Calculations on the reaction Ru(tmm)(CO)3 → Ru(tmm)(CO)2* + CO (Ru(tmm)(CO)3 = tricarbonyl(trimethylenemethane)ruthenium) at a full inhibitor layer of pivalic acid (bound by tBuCOOH + OH* → C5H9O2* + H2O; 2.8 per nm²) on amorphous SiO2 with 4.1 OH per nm² (1.45 nm² cell) with r²SCAN+rVV10 (remark: one patch of a glass that a learned potential made; the slab has a lower form) yield a transition-state Bader charge of the reacting O atom of -1.67 e, a transition-state Bader charge of the reacting Ru atom of 0.86 e and a transition-state Bader charge of the reacting C atom of 1.18 e.

Calculations on Hf0.5Zr0.5O2 (polar orthorhombic Pca2₁) doped with Ca on 6.25% of the cation sublattice and charge-balanced by vacancies on 3.12% of O sites ((001) film, -2% biaxial strain, Hf15Zr15Ca2O62 SQS cell, single domain, axis 1 = long axis, axis 3 ∥ P (fluorite reference)) with DFT (r2SCAN) (remark: not checked against measurements) yield an effective d33 of a film clamped by its substrate, along the film normal of -1.12 pm/V.

Calculations on a free pair of neutral sulfur and nickel atoms (lowest electronic state found, relative to the separated-atom limit) with scalar-relativistic LDA (remark: not checked against measurements) yield a two-body interaction energy at 0.5 Å separation of 850.5 eV, a two-body interaction energy at 0.6 Å separation of 486.7 eV, a two-body interaction energy at 0.7 Å separation of 268.9 eV, a two-body interaction energy at 0.8 Å separation of 149.1 eV, a two-body interaction energy at 0.9 Å separation of 85.61 eV and a two-body interaction energy at 1 Å separation of 50.65 eV.

With rev-vdW-DF2, we obtain for an ordered monolayer of the thiol C12H10S (R-SH → RS* + ½ H2, R = biphenyl-4-yl) on unmodified platinum (111) (Γ = 4.28 molecules nm⁻², 2/cell) (remark: this kind of calculation missed its lab check; such changes were mostly too negative) a work function change upon coating of -2.28 eV.

With optB88-vdW//rev-vdW-DF2, we obtain for CH3C(O)CHC(O)O* → CH3C(O)CHCO* + O* on Cu(111) (remark: not checked against measurements) a reaction energy with each species adsorbed separately of 0.86 eV.

With r²SCAN+rVV10, we obtain for ZnEt2 adsorbed on fluorinated rutile TiO2(110), with 5.2 terminal F and 5.2 bridging F per nm² (non-dissociative adsorption, θ = 0.87 nm⁻²) (remark: the program warned about an electronic state; the gap nearly closes, so it's sensitive to the cell and method; the surface is metastable, as it has a lower form; at best metastable, as a reacted form is lower in r2SCAN+rVV10) a minimum Zn-F distance between adsorbate Zn and surface F of 2.02 Å, a largest Δr(Zn–C) upon adsorption of 0.099 Å and a largest adsorption-induced change in C-C bond length of -0.029 Å.

With hybrid DFT (HSE06), we obtain for interstitial Mo in hexagonal La2O3 in P-3m1 (remark: a lower state may be missing; less sure for a partly filled d or f shell; r2SCAN misplaces the host's 4f levels; the host's gap may be too narrow; this method missed its lab check) a (+3/+4) CTL above the VBM of 2.21 eV, a (+3/+4) CTL below the CBM of 3.07 eV, a (0/+1) CTL above the VBM of 4.07 eV and a donor ionization energy (0/+1) of 1.20 eV.

With transition-state theory on optB88-vdW//r²SCAN+rVV10, we obtain for the reaction Hf(NMe2)4 → C8H23HfN4* + H* (by C-H scission; Hf(NMe2)4 = tetrakis(dimethylamido)hafnium) at a full inhibitor layer of acetylacetone (enol) (bound by Hacac → C5H7O2* + ½ H2; 3.3 per nm²) on bare Mo(110) (1.54 nm² cell, gas at 10 Pa) (remark: not checked against measurements; with estimated vibrations) an Arrhenius activation energy at 250 °C, relative to the adsorbed state of 2.13 eV, a base-10 logarithm of the unimolecular rate constant from the adsorbed state in s⁻¹ at 250 °C of -11.4 and a log10 of the reactive sticking probability at 250 °C of -22.6.

Calculations on the gas-phase ligand exchange Ir(CH2CHCH2)(CO)3 + BH3 → IrH(CO)3 + BH2CH2CHCH2 with PW6B95-D3(BJ)//ωB97X-D3(BJ) (remark: not checked against measurements) yield a 298 K reaction enthalpy of -16.5 kJ mol⁻¹.

Calculations on the gas-phase dissociative ionization e⁻ + NiFCl → NiCl + F⁺ + 2 e⁻ with B2GP-PLYP-D3(BJ)//ωB97X-D3(BJ) (remark: not checked against measurements; spin-contaminated; an electronic state is unsure) yield an E_th (thermochemical, 0 K) of 22.60 eV.

With DFT (r2SCAN), we obtain for an oxygen interstitial paired with nitrogen on a lattice site in diamond-cubic germanium in No. 227 (at the measured lattice, charge +1, atom: Ge with 1 O at 1.76 Å, 1 N at 2.04 Å and 2 Ge at 2.51 Å, 1.8 Å from the defect) a ground-state Bader charge of Ge of 0.96 e and a shift in the QTAIM atomic charge of Ge from its value in the defect-free crystal of 0.96 e.

With r²SCAN+rVV10, we obtain for a supported Ir_6 cluster on bare TiN(111), Ti-terminated (most stable structure located, not reacted with the substrate) (remark: this method missed its lab check; a larger cell may hold a lower, longer shape; the slab's magnetism may be an artefact) a ΔE per atom relative to bulk metal of -0.42 eV, an E_bind per atom, free-atom reference (positive = stable) of 8.00 eV, a splitting energy into 4-atom + 2-atom adsorbed clusters of 0.16 eV and a splitting energy into 3-atom + 3-atom adsorbed clusters of 0.21 eV.